formula	symmetry	system	functional	hole POP scattering rate at 300 K (undoped crystal) [per ps]	AMSET thermopower at 300 K for 10¹⁹ cm⁻³ hole doping [μV K⁻¹]
zinc beryllium selenide ZnBe$_3$Se$_4$	I$\bar{4}$2m	temperature: 300, bands: hse06, carriers: holes, doping: 19	AMSET (r2SCAN's bands fitted to HSE06's, with spin-orbit coupling)	28.0	274